DFT results

Q: What does CHGNet 0.3.0 (machine-learned potential) give for monoclinic HfZr3O8 (hafnium zirconium oxide) (C2/m) (uniaxially strained by -3% along [010])?
A: The cell volume per atom is 13.1 Å³/atom.

Q: What does DFT-r2SCAN give for rhombohedral AuAlTe2 (gold aluminum telluride) (R-3m)?
A: The calculated Eg is 0.00 eV.

Task: estimate the HSE06@PBE result for orthorhombic BiInO3 (bismuth indium oxide) (Pnma) (biaxially strained by +3% in the (001) plane).
Answer: calculated direct band gap 3.459 eV

Q: What does DFT-PBE give for rock-salt ZrN (Fm-3m) (remark: without LO-TO splitting)?
A: The maximum zone-center phonon frequency (no LO-TO splitting) is 478 cm⁻¹.

Q: What does revPBE give for monoclinic intermetallic Ag3Cu3Sn2 (Pm) (biaxially strained by +3% in the (001) plane)?
A: The D(E) averaged from about 0.2 eV below to about 0.2 eV above EF is 0.306 states/eV per atom and the half-trace of the in-plane stress tensor (compression negative) is 3.667 GPa.

Q: What does DFT-PBEsol give for monoclinic Lu3In2P5 (lutetium indium phosphide) (C2/m) (remark: doubtful: it includes the strain energy of another functional's geometry)?
A: The formation energy is -0.85 eV per atom.

Task: estimate the DFT-PBEsol result for trigonal CdZnTe2 (cadmium zinc telluride) (P3m1) (at a pressure of 6 GPa).
Answer: lattice parameter a 4.253 angstrom, c-axis length 7.124 angstrom, volumetric mass density 6.444 g/cc, average distance from each atom to its closest neighbor 2.591 angstrom and average Te-site bond length (4 nearest neighbors) 2.631 angstrom

Q: What does rigid-ion Morse (force field) give for monoclinic MgZn5O6 (magnesium zinc oxide) (Cm) (biaxially strained by -3.6% in the (001) plane)?
A: The total energy per atom referenced to zero strain is 19.34 meV/atom and the half-trace of the in-plane stress tensor (compression negative) is -7.768 GPa.